DFT results

With PBEsol on HSE06 geometries, we obtain for Si on As's site next to Si on As's site in zinc-blende GaAs (space group F-43m) (charge -1, spin 1/2, about C2v symmetry, nucleus: As with 4 Ga at 2.44 to 2.48 Å, 4.01 Å from the atom with the most spin, mean of 4 alike) (remark: probably depends on the cell's size; the isotropic part lacks core polarization; in a test radical the isotropic part was over 25% off the all-electron value) a ⁷⁵As isotropic hyperfine coupling constant a_iso of 2.67 MHz and a ⁷⁵As anisotropic hyperfine constant b (A∥ = a + 2b) of 6.02 MHz.